At the harmonic transition-state theory on rev-vdW-DF2 level, the reaction Co(iPr-amd)2* → Co(CH3CH(CH3)NC(CH2)NCH(CH3)CH3)(iPr-amd)* + H* on Si-terminated CoSi2(111) precovered with 4.0 I per nm² (1.49 nm² cell, iPr-amd: N,N'-diisopropylacetamidinate) (remark: this method missed its lab check on clean surfaces' barriers; any barrier to entering the layer is left out; may be too fast, as any rise to the separated fragments isn't counted) shows a log10 γ (reaction probability per gas-phase collision with the surface, no blocking by the layer, 300 °C) of -8.0.
At the HSE06 level, a regular In atom (as a self-trapping site) near the interface of amorphous HfO2 on amorphous In3GaZn2O8 (3.1 Å into the amorphous In3GaZn2O8 from interface 1, at a site bonded to 5 O) (remark: one site in one model; shallow levels aren't counted) shows a Fermi-level-independent charge state in the band gap of amorphous In3GaZn2O8 of 0.00 e.
At the HSE06 ΔSCF on HSE06+D3(BJ) geometries level, an O atom (bonded to 1 S at 1.51 Å and 1 Al at 1.94 Å with an angle of 146°; 0.0 Å from the defect's centre; 0.1 Å into the amorphous Al2O3 from the interface) at an O dangling bond (backed by two Al) (charge +1; 0.1 Å into the amorphous Al2O3 from the interface) in a stack of a-Al2O3 on monolayer MoS2 (remark: atoms' shifts narrowly missed their lab check; one small model of the interface; includes a wider rearrangement of the stack; atoms move off their sites; the defect has rebonded away from its first site) shows an O 1s core-level shift relative to the same atom in the defect-free structure of 0.42 eV.
According to HSE06, a Si dangling bond (backed by three N) with P in place of the Si near the interface of Si3N4 on the polar faces of Al0.25Ga0.75N (5.1 Å into the amorphous Si3N4 from interface 2, the N face, (000-1), of Al0.25Ga0.75N against Si3N4) (remark: one site in one model) has a total spin magnetization in charge state +1 of 1 Bohr magnetons, a d(P–N), shortest bond of the P atom, q = +1 of 1.613 Å, an IAO charge on the phosphorus atom (q = +1) of 1.39 e and a largest atomic Hirshfeld spin population, on P, charge state +1 of 0.50 Bohr magnetons.
At the HSE06 level, a substitutional fluorine impurity (F_O) in amorphous In-Ga-Zn-O of composition In:Ga:Zn = 3:1:2 (mean over sites) (remark: a learned potential made the glass; not checked against measurements; the sites that gave a value needn't be typical; some of the neutral vacancies are shallow in r2SCAN, and may ionise in a larger cell) shows a Fermi level, counted upwards from the conduction band minimum, at which the ion takes two electrons and parts into a neutral O vacancy and a distant ion (charge +1) of 0.60 eV.
At the r²SCAN level, an In atom (bonded to 5 O at 2.05 to 2.27 Å) in a-InGaZnO (In:Ga:Zn = 2:1:3) (defect-free, quenched sample 3) (remark: such values missed their lab check, which had only other elements; a learned potential made the glass) shows a ¹¹⁵In NMR quadrupolar coupling parameter C_Q of -139 MHz and an EFG asymmetry parameter η of 0.48.
At the r²SCAN level, Mo substituting for Al at the Σ3 (112)[1-10] symmetric tilt grain boundary in L12 Al3Sc (one solute atom per 1.64 nm²) (remark: not checked against measurements; the host has moments that may be an artifact; the cut leaves faces that lie above the crystal's plain ones) shows a Rice-Wang embrittlement energy per solute atom, signed negative for embrittlers and positive for cohesion enhancers, solute at its lowest-energy site on either fracture surface of 0.50 eV, a change in work of separation per area, solute in the most favourable surface site on either side of the fracture of 0.05 J/m^2 and an E(solute at its most stable site on either fracture surface) − E(solute substituted in bulk Al3Sc) of -0.32 eV.
According to LAK ΔSCF on r²SCAN geometries, an O atom (neighbours In at 2.07 Å (which has 5 O), In at 2.19 Å (5 O), In at 2.29 Å (5 O), In at 2.43 Å (6 O); 3.05 Å from the defect) at an O vacancy with one H 3.1 Å away (charge -1; as H on metal; the missing O was bonded to 4 In; the metals nearest to the vacant site are In at 1.7 Å, In at 1.9 Å, In at 2.2 Å, In at 3.1 Å and In at 3.7 Å) in a-InGaZnO (In:Ga:Zn = 10:1:1) (remark: not checked against measurements; a learned potential made the glass; it may ionize in a larger cell; metals trap two of the electrons, and in HSE06 such forms are almost never as stable as charge +1; without the cell's charged background, about 0.2 eV higher per unit of positive charge) has an O 1s XPS binding energy shift vs. the mean over O atoms in the defect-free film of 0.13 eV.
At the rev-vdW-DF2 level, the band of the Al-C stretch of C bonded to Al and O (one mode per cell) at the reacting site after the step Ru(dmbd)(CO)3 → Ru(dmbd)(CO)2* + CO* (dmbd = 2,3-dimethylbutadiene) on bare Al(111) (1.1 nm² cell) (remark: not checked against measurements; the product may have lower forms) shows an out-of-plane IR intensity per cell of 0.1 km/mol.
At the HSE06 ΔSCF on r²SCAN+rVV10 geometries level, an O atom (in ClHO2V; bonded to V) of the adsorbed product of the step O-VOCl2* + H2O → O-VOCl(OH)* + HCl (earlier: VOCl3 binds at O-H and loses Cl as HCl) on (101) face of alpha-cristobalite SiO2 carrying 4.9 hydroxyls per square nanometre as single silanols (coverage 0.61 per nm²) (remark: its lab check passed, but had no case like this; the product may have lower forms) shows an O 1s core ionization energy (relative to the vacuum level of the surface with no adsorbate, calibrated using one experimental peak) of 537.33 eV and a ΔBE(O 1s) vs. the substrate peak of -0.62 eV.
According to HSE06 ΔSCF on r²SCAN+rVV10 geometries, a C atom (bonded to 3 H and O; one of 4 alike) of intact adsorbed Hf(OMe)4 on hydroxyl-covered anatase TiO2(001) with a terminal OH density of 4.7 × 10¹⁴ cm⁻² (coverage 0.78 per nm²) (remark: its lab check passed, but had no case like this; the real surface's full reconstruction is left out) has a C 1s core ionization energy (relative to the vacuum level of the surface with no adsorbate, calibrated using one experimental peak) of 291.87 eV.
At the binary-encounter-Bethe (BEB) theory on G0W0 levels//ωB97X-D3(BJ) level, gaseous BMe2(acac) (name: (acetylacetonato)dimethylborane) (remark: not checked against measurements) shows an electron impact energy at maximum σ_ion of 76 eV.
According to r²SCAN+rVV10, initially bare InP(110), after adsorbing 16.3 Br per nm² (1.47 nm² cell) (remark: a lower structure may exist; a rebuilt layer, which a real surface needn't reach) has a mean Bader charge before modification of surface In bonded to 1 Br of the added atoms of 0.94 e, a final-state mean Bader charge of surface indium bonded to 1 added Br of 1.05 e, an average backbond length to P before the modification for surface In bound to 1 of the added Br (intact backbonds only) of 2.564 Å and a d_bb(In–P), mean over intact back bonds, after modification, surface In bonded to 1 added Br of 2.609 Å.
According to r²SCAN+rVV10, a shorted capacitor of wurtzite Al0.67Sc0.33N (0001) on Pt(111) and under Nb-ended NbN(111) (8 cation planes thick, ordered alloy with zigzag chains of the rarer cation, fcc Pt and rock-salt NbN strained to fit the film, abrupt single-domain model, polarized away from the top interface, at the interface that the polarization points away from) (remark: not checked against measurements; the top electrode is strained by up to 5.0%) has an out-of-plane separation Δz between the film's outermost cations and the electrode's terminating plane of 2.62 Å, a first-layer buckling of the electrode of 0.06 Å, a Bader charge per unit area of the electrode half nearer the interface of 4.09 e/nm², an average Bader charge per N atom in the film's outermost N layer of -2.08 e and a max. height of film N above the film's terminating cation layer of 0.58 Å.
At the r²SCAN+rVV10 level, the reaction Sn (adatom) + Si (top layer) → Sn (top layer) + Si (adatom) (an adatom's exchange into the top layer) on clean Si0.75Ge0.25(001)-2×1, strained to the lattice of Si (−1.0%) (2.36 nm² cell) (remark: one random arrangement of the alloy) shows a ZPE correction to the reaction energy of -0.01 eV.
According to r²SCAN, P diffusion along the (21-31) twin boundary in hcp Ru (remark: this method missed its lab check) has a relative energy of substitutional P, referenced to the most stable P state there of 0.16 eV, a ΔE(P_Ru–V_Ru) vs. the lowest-energy P configuration there of 1.34 eV and a relative energy of the P interstitial or interstitialcy, referenced to the most stable P state there of 0.00 eV.
According to rev-vdW-DF2, HCOOH adsorbed on Rh(211) precovered with 1.7 (MeCp) per nm² (1.78 nm² cell) (remark: this method missed its lab check on clean surfaces; the layer has a lower arrangement that the search missed; the clean surface's cell may differ in width) has a coverage-induced change in adsorption energy from the clean surface (positive if weaker) of -0.02 eV.
At the HSE06 level, an Y-for-Al substitution in ordered Ga0.5Al0.5Sb (#115) (an ordered alloy, with the pure elements as reservoirs) (remark: a hybrid suits this metal reservoir poorly; not checked against measurements) shows a defect formation energy at mid-gap of 0.03 eV, a stable charge state q at midgap E_F of 0.00 e and a formation energy at the VBM for charge state 0 of 0.03 eV.
According to r²SCAN, GaN (#216) (in shear on (111) along [11-2], other stresses relaxed) (remark: on a k-mesh that may miss the band edges) has a computed energy gap E_g at a shearing strain of 0% of 2.13 eV, a computed energy gap E_g at a shearing strain of 1.4% of 2.09 eV, a computed energy gap E_g at a shearing strain of 3.5% of 2.03 eV, a computed energy gap E_g at a shearing strain of 7% of 1.94 eV, a computed energy gap E_g at a shearing strain of 10.5% of 1.87 eV and a computed energy gap E_g at a shearing strain of 14% of 1.80 eV.
According to r²SCAN, an ordered substitutional alloy with C occupying 1/8 of the Al sites in AlN (#186) (wurtzite structure, neutral Al7CN8 cell of symmetry Cm, in tension along [0001], other stresses relaxed) (remark: the cell distorts with no load, and only one orientation of that was followed) has a transverse strain along [-12-10] at 1% tensile strain of -0.2 %, a transverse strain along [-12-10] at 2.5% tensile strain of -0.5 %, a transverse strain along [-12-10] at 5% tensile strain of -0.9 %, a transverse strain along [-12-10] at 7.5% tensile strain of -1.3 %, a transverse strain along [-12-10] at 10% tensile strain of -1.7 % and a transverse strain along [-12-10] at 12.5% tensile strain of -1.9 %.
According to RPBE//rev-vdW-DF2, atomic Cl adsorbed on Al/Co-terminated CoAl(110) precovered with 6.6 Cl per nm² (0.91 nm² cell) (remark: the same calculation in rev-vdW-DF2 missed its lab check on clean surfaces) has a ΔE_ads (negative for stable adsorption) of -2.22 eV and a coverage-induced change in adsorption energy from the clean surface (positive if weaker) of 1.02 eV.
At the rev-vdW-DF2 level, the band of the Sn-H stretch of SnH bonded to three Si (one mode per cell) at the reacting site before the step H* + H* → H2(g) (at the two atoms of one dimer (Si-H and Sn-H)) on otherwise adsorbate-free Si(001)(2×1) (2.4 nm² cell) (remark: not checked against measurements) shows an out-of-plane IR intensity per cell of 38 km/mol.
According to r²SCAN+rVV10, a shorted capacitor of polar (Pca21) Hf0.5Zr0.5O2 (001) on Ti-ended TiN(111) and under Al(111) (8 cation planes thick, ordered alloy, rock-salt TiN and fcc Al strained to fit the film, abrupt single-domain model, polarization counted from cubic fluorite, polarized away from the top interface, at the interface that the polarization points toward) (remark: not checked against measurements; the top electrode is strained by up to 6.9%; an electrode reconstructed; the film became distorted at an interface; the film reconstructed here) has an out-of-plane separation Δz between the film's outermost cations and the electrode's terminating plane of 2.64 Å, a first-layer buckling of the electrode of 0.19 Å, a Bader charge per unit area of the electrode half nearer the interface of 5.83 e/nm², an average Bader charge per O atom in the film's outermost O layer of -1.42 e and a max. height of film O above the film's terminating cation layer of 1.55 Å.
According to rev-vdW-DF2, MoCl5 on Mo(321) with 10.8 preadsorbed NH per nm² (1.11 nm² cell) (remark: this method missed its lab check on clean surfaces; the layer rearranges into a higher form than its reference, and a lower one may exist) has a ΔE_ads (negative for stable adsorption) of -3.77 eV.